crystal, case, method, remark, result
the gas-phase ion-pair formation e⁻ + Ni(CO)2(N2) → Ni(CO)2⁻ + N2⁺ + e⁻, -, CCSD(T)//ωB97X-D3(BJ), not checked against measurements; some of this molecule's thresholds have a large triples correction; spin-contaminated, "Eth (thermochemical, 0 K) 15.85 eV"
"GaN (hexagonal, P63mc) with 2.78% Mn occupancy on the Ga site (1.2×10²¹ cm⁻³)", "without spin-orbit coupling, r2SCAN cell size and shape kept as before doping, periodically spaced neutral dopants, local point group 3m", HSE06 on r2SCAN geometries, not checked against measurements, calculated mean energy of the lowest majority-spin impurity band in the gap above the valence band edge 0.57 eV; calculated lower edge of the lowest majority-spin in-gap impurity band relative to the VBM 0.48 eV; calculated E_top − E_VBM of the lowest majority-spin in-gap impurity band 0.62 eV; lowest in-gap impurity-band filling (majority spin) 100 %; share on Mn of the lowest majority-spin impurity band in the gap 39 %; Mn-neighbor weight of the lowest impurity band in the majority-spin gap 36 %